DFT results

compound  symmetry  functional  result
RbKNa2O2  No. 164  r2SCAN meta-GGA  electron density of states mass 0.37 m_e; effective density of conduction states at 300 K 5.7e+18 per cm³; distance to the next conduction band 2.41 eV; hole mass 4.0 m_e; hole density of states mass 4.0 m_e; effective density of valence states at 300 K 2e+20 per cm³
Cs7Ni4F15  No. 14  r2SCAN+U  electron density of states mass 21 m_e; effective density of conduction states at 300 K 2.5e+21 per cm³; distance to the next conduction band of its spin 0.00 eV; hole density of states mass 29 m_e; effective density of valence states at 300 K 3.8e+21 per cm³; distance to the next valence band of its spin 0.00 eV
Ca2LuRuO6  No. 14  r2SCAN meta-GGA  electron density of states mass 2.4 m_e; effective density of conduction states at 300 K 9.3e+19 per cm³; distance to the next conduction band of its spin 0.21 eV; hole mass 4.6 m_e; hole density of states mass 5.3 m_e; effective density of valence states at 300 K 3.1e+20 per cm³
Ga3AlSe4  No. 186  r2SCAN+rVV10  electron density of states mass 1.4 m_e; effective density of conduction states at 300 K 4.3e+19 per cm³; distance to the next conduction band 0.00 eV; hole mass 0.43 m_e; hole density of states mass 0.88 m_e; effective density of valence states at 300 K 2.1e+19 per cm³
NH4Sc(NH3)F4  No. 5  r2SCAN+rVV10  electron density of states mass 5.6 m_e; effective density of conduction states at 300 K 3.4e+20 per cm³; distance to the next conduction band 0.29 eV; hole mass 3.6 m_e; hole density of states mass 5.1 m_e; effective density of valence states at 300 K 2.9e+20 per cm³
MgFeTeO6  No. 149  r2SCAN+U  electron density of states mass 4.1 m_e; effective density of conduction states at 300 K 2.1e+20 per cm³; distance to the next conduction band of its spin 1.35 eV; hole mass 9.3 m_e; hole density of states mass 13 m_e; effective density of valence states at 300 K 1.2e+21 per cm³
NaCuRhF6  No. 102  r2SCAN meta-GGA  electron density of states mass 9.6 m_e; effective density of conduction states at 300 K 7.5e+20 per cm³; distance to the next conduction band of its spin 0.00 eV; hole mass 11 m_e; hole density of states mass 14 m_e; effective density of valence states at 300 K 1.3e+21 per cm³
CaMn2F10  No. 5  r2SCAN+U  electron density of states mass 7.3 m_e; effective density of conduction states at 300 K 5e+20 per cm³; distance to the next conduction band of its spin 1.50 eV; hole mass 28 m_e; hole density of states mass 19 m_e; effective density of valence states at 300 K 2e+21 per cm³
La2S3  Pnma  r2SCAN+rVV10  electron density of states mass 0.62 m_e; effective density of conduction states at 300 K 1.2e+19 per cm³; distance to the next conduction band 0.61 eV; hole mass 1.0 m_e; hole density of states mass 1.1 m_e; effective density of valence states at 300 K 2.8e+19 per cm³
Cs2Sc2ZrTe6  No. 12  r2SCAN+rVV10  electron density of states mass 1.6 m_e; effective density of conduction states at 300 K 5.2e+19 per cm³; distance to the next conduction band 0.17 eV; hole mass 0.36 m_e; hole density of states mass 0.99 m_e; effective density of valence states at 300 K 2.5e+19 per cm³
Li4MoO5  No. 2  r2SCAN meta-GGA  electron density of states mass 6.5 m_e; effective density of conduction states at 300 K 4.2e+20 per cm³; distance to the next conduction band 0.09 eV; hole mass 3.9 m_e; hole density of states mass 8.8 m_e; effective density of valence states at 300 K 6.5e+20 per cm³
Hg3OCl2  No. 2  r2SCAN+rVV10  electron density of states mass 3.2 m_e; effective density of conduction states at 300 K 1.4e+20 per cm³; distance to the next conduction band 0.58 eV; hole mass 2.1 m_e; hole density of states mass 3.5 m_e; effective density of valence states at 300 K 1.7e+20 per cm³
Ti3Ni4Bi2Sb2  No. 121  r2SCAN meta-GGA  electron density of states mass 2.8 m_e; effective density of conduction states at 300 K 1.2e+20 per cm³; distance to the next conduction band 0.00 eV; hole mass 0.82 m_e; hole density of states mass 2.3 m_e; effective density of valence states at 300 K 8.7e+19 per cm³
PbBiO2Cl  No. 63  r2SCAN meta-GGA  electron density of states mass 0.37 m_e; effective density of conduction states at 300 K 5.6e+18 per cm³; distance to the next conduction band 0.73 eV; hole mass 2.0 m_e; hole density of states mass 8.3 m_e; effective density of valence states at 300 K 6e+20 per cm³
Cs2RbSeF  No. 123  r2SCAN+rVV10  electron density of states mass 0.33 m_e; effective density of conduction states at 300 K 4.7e+18 per cm³; distance to the next conduction band 0.66 eV; hole mass 1.2 m_e; hole density of states mass 1.2 m_e; effective density of valence states at 300 K 3.3e+19 per cm³
Na3LiU3Se8  No. 166  r2SCAN+rVV10  electron density of states mass 8.9 m_e; effective density of conduction states at 300 K 6.6e+20 per cm³; distance to the next conduction band of its spin 0.00 eV; hole mass 4.0 m_e; hole density of states mass 5.9 m_e; effective density of valence states at 300 K 3.6e+20 per cm³
Y2CuInSe4  No. 63  r2SCAN+rVV10  electron density of states mass 0.98 m_e; effective density of conduction states at 300 K 2.4e+19 per cm³; distance to the next conduction band 0.00 eV; hole mass 0.57 m_e; hole density of states mass 0.60 m_e; effective density of valence states at 300 K 1.2e+19 per cm³
Ac2In(SH)S4  No. 36  r2SCAN meta-GGA  electron density of states mass 0.34 m_e; effective density of conduction states at 300 K 5e+18 per cm³; distance to the next conduction band 0.59 eV; hole mass 1.3 m_e; hole density of states mass 1.3 m_e; effective density of valence states at 300 K 3.9e+19 per cm³
LaPdCrO6  No. 163  r2SCAN meta-GGA  electron density of states mass 2.5 m_e; effective density of conduction states at 300 K 1e+20 per cm³; distance to the next conduction band of its spin 0.00 eV; distance to the conduction bottom of the other spin 1.04 eV; hole mass 5.6 m_e; hole density of states mass 8.3 m_e
PbCu2F6  No. 12  r2SCAN meta-GGA  electron density of states mass 15 m_e; effective density of conduction states at 300 K 1.5e+21 per cm³; distance to the next conduction band of its spin 0.00 eV; hole mass 20 m_e; hole density of states mass 18 m_e; effective density of valence states at 300 K 2e+21 per cm³
Rb2AmP4O12  No. 82  r2SCAN meta-GGA  electron density of states mass 0.32 m_e; effective density of conduction states at 300 K 4.5e+18 per cm³; distance to the next conduction band of its spin 1.36 eV; distance to the conduction bottom of the other spin 0.11 eV; hole density of states mass 19 m_e; effective density of valence states at 300 K 2e+21 per cm³
CsCoScF6  C2/m  r2SCAN+U  electron density of states mass 22 m_e; effective density of conduction states at 300 K 2.6e+21 per cm³; distance to the next conduction band of its spin 0.44 eV; hole mass 10 m_e; hole density of states mass 16 m_e; effective density of valence states at 300 K 1.6e+21 per cm³
RbNaTe  No. 129  r2SCAN+rVV10  electron density of states mass 0.24 m_e; effective density of conduction states at 300 K 3e+18 per cm³; distance to the next conduction band 0.90 eV; hole mass 1.6 m_e; hole density of states mass 3.9 m_e; effective density of valence states at 300 K 2e+20 per cm³
NaCaYCl6  No. 163  r2SCAN+rVV10  electron density of states mass 4.1 m_e; effective density of conduction states at 300 K 2.1e+20 per cm³; distance to the next conduction band 0.00 eV; hole mass 2.5 m_e; hole density of states mass 3.6 m_e; effective density of valence states at 300 K 1.7e+20 per cm³